When a surface Ir atom (bonded to 9 Ir, and to C and Co of the adsorbate; level with the adsorbate-free surface's top heavy atom) beside intact adsorbed CoCp(CO)2 on bare Ir(111) slab (coverage 0.98 per nm²) is calculated with r²SCAN on r²SCAN+rVV10 geometries (remark: partly dissociated, with a bond stretched by over 18%; at best metastable, as a reacted form is lower), the Bader charge of Ir (ground state) is -0.04 e and the Bader charge of Ir (with the core hole, counting its charge) is -0.20 e.